| compound | case | method | qB(reacting Ru, TS) from Bader charge analysis [e] | qB(reacting C, TS) from Bader charge analysis [e] | qB(reacting S, TS) from Bader charge analysis [e] |
|---|---|---|---|---|---|
| bare Ru(0001) | reaction CH3S* → CH3* + S* at a full inhibitor layer of methanethiol (bound by MeSH → CH3S* + ½ H2; 6.3 per nm²), 1.57 nm² cell | r2SCAN+rVV10 | 0.14 | -0.18 | -0.36 |